Computed values

| Crystal | Space group | Case | Method | Result |
|---|---|---|---|---|
| monoclinic Ag5Zr | C2/m | - | MACE-MPA-0 (machine-learned potential) | bulk modulus 91 GPa |
| InGa4AlP6 | Pmm2 | neutral Ga vacancy (site 2 of 4), 24-atom cell | r2SCAN | mean outward shift of the defect site's first shell of neighbours -0.021 Å; largest shift of a host atom 0.130 Å |